Simulation summary

## Zn₂GeS₄ in I-4, no. 82
G0W0 with the Wannier-Mott model (from r2SCAN) results
remark: with the binding by the Wannier-Mott model
calculated optical gap E_opt from G_0W_0 plus the Bethe-Salpeter equation: 3.46 eV
lowest direct exciton energy (G0W0+BSE): 3.46 eV